DFT results

Q: What does HISS give for interstitial hydrogen near the SiO<sub>2</sub>-on-Si<sub>0.75</sub>Ge<sub>0.25</sub>(001) interface, Si<sub>0.75</sub>Ge<sub>0.25</sub> strained to Si (6.8 Å into Si<sub>0.75</sub>Ge<sub>0.25</sub> from interface 2, bonded to 1 Ge + 1 Si at charge +1 and to 1 Si at charge -1) (remark: one site in one model; shallow levels aren't counted; its depth differs with its charge)?
A: The stable charge with the Fermi level at the VBM of Si0.75Ge0.25 is 1 e and the stable charge with the Fermi level at the CBM of Si0.75Ge0.25 is -1 e.

Task: estimate the TASK result for C on Si's site with added H near the interface of HfO2/SiO2 on Si0.75Ge0.25(001) strained to Si (distance into Si<sub>0.75</sub>Ge<sub>0.25</sub> from interface 1: 3.1 Å (upper (001) face of Si<sub>0.75</sub>Ge<sub>0.25</sub>, SiO<sub>2</sub> overlayer)) (remark: one site in one model; shallow levels aren't counted).
Answer: stable charge with the Fermi level at the VBM of Si0.75Ge0.25 0.00 e and stable charge with the Fermi level at the CBM of Si0.75Ge0.25 -1 e

Task: estimate the r2SCAN result for a Ge vacancy near the interface of pseudomorphic Si0.75Ge0.25 on Si(001) (4.9 Å into the Si0.75Ge0.25 from interface 1, at a site bonded to 1 Ge + 3 Si) (remark: one site in one model; shallow levels aren't counted).
Answer: stable charge with the Fermi level at the VBM of Si0.75Ge0.25 0.00 e and stable charge with the Fermi level at the CBM of Si0.75Ge0.25 -2 e